First-principles data

Formula, Case, Theory, Remark, Energy of the crystal that it was cut from relative to the bulk monoclinic (P21/c) phase [meV per cation]
"freestanding ZrO2 membrane with (011) faces and 3 cation layers, derived from the antipolar orthorhombic Pbca polymorph", "Miller indices referred to a 10.1 × 5.3 × 5.1 Å cell, clean surface", one-shot HSE06 on r2SCAN+rVV10 orbitals and geometries, not checked against measurements, 54.5
"freestanding (011)-oriented Hf0.5Zr0.5O2 thin film 4 cation layers thick, cut from the ferroelectric orthorhombic Pca2_1 phase", "polar axis along c, alternating Hf and Zr planes, clean surfaces", HSE06 on r2SCAN+rVV10 geometries, not checked against measurements, 66.5
free-standing (001) slab of tetragonal (P42/nmc) HfO2 with 6 cation layers, "bare surfaces, 1 × 2 lateral supercell, indices for lattice parameters 3.6, 3.6 and 5.2 Å", HSE06 on r2SCAN+rVV10 geometries, not checked against measurements, 154.7